First-principles data

r²SCAN on HSE06 geometries gives a pair made of W substituting for Hf and Mg substituting for Hf in monoclinic HfO₂ (charge -2, spin 1, about C1 symmetry, nucleus: Hf with 7 O at 2.04 to 2.24 Å, 3.42 Å from the atom with the most spin) a ∫(ρ↑ − ρ↓) dV over the atom's Voronoi cell of 0.004 electrons.
DD-PBE0 on HSE06 geometries gives Cr on Al's site in alpha-Al2O3 (R-3c) (charge +1, spin 1, about C1 symmetry, nucleus: Al with 6 O at 1.83 to 2.01 Å, 2.83 Å from the atom with the most spin, mean of 2 alike) a ∫(ρ↑ − ρ↓) dV over the atom's Voronoi cell of 0.002 electrons.